Calculated properties

compound, case, method, remark, result
underdense amorphous InGaZnO4 of density 5.24 g/cm³, "8 non-hydroxyl O atoms (those within 4 Å of the defect) at interstitial H (charge -1; as a hydroxyl; nearest metals Zn at 2.4 Å, Zn at 2.5 Å, Zn at 2.6 Å, In at 3.1 Å and Ga at 3.3 Å)", r2SCAN, "not checked against measurements; a learned potential made the glass; metals trap two of the electrons, and in HSE06 such forms are almost never as stable as charge +1; includes a lasting rearrangement of the glass; without the cell's charged background, about 0.2 eV higher per unit of positive charge", mean initial-state O 1s binding-energy shift (relative to the same atoms without the defect) -0.03 eV
hydroxylated α-cristobalite SiO2(101) surface with a single-silanol density of 4.9 OH/nm², "etch step (*O)2SiF2 + HCl(g) → (*O)SiClF2 + *OH (HCl breaking the Si-O back bond; once the site has reacted with 1 HF), 1.63 nm² surface cell", HSE06-D3(BJ)//r2SCAN+rVV10, not checked against measurements, "adsorption energy before reaction (negative if bound) -0.50 eV; reaction energy (from the separated reactants to the product) 0.22 eV; reaction energy (from the separated reactants to the product, at the best site found) 0.03 eV"